{"formula": "alpha-Ga4GeO8", "sg": "C2/m", "case": "Hg substituting for Ga (6-fold site), 1 in 8", "xc": "r²SCAN", "calculated largest energy gap near the Fermi level [eV]": 1.131, "calculated energy gap between occupied and unoccupied states [eV]": 0.187}